Simulation summary

1. aqueous [TeOCl(OH)2(H2O)]⁻ ion, distorted square pyramidal, singlet: ωB97M-V/SMD//B3LYP-D4 with no outer waters Te IAO atomic charge 1.97 e, intrinsic atomic orbital (IAO) partial charge of the Cl ligand -0.79 e, average net charge per OH⁻ ligand from IAO population analysis -0.54 e, intrinsic atomic orbital (IAO) partial charge of the oxo ligand -1.15 e, IAO-derived charge of the aquo ligand 0.05 e, charge of the most positive hydrogen atom in the intrinsic atomic orbital basis 0.417 e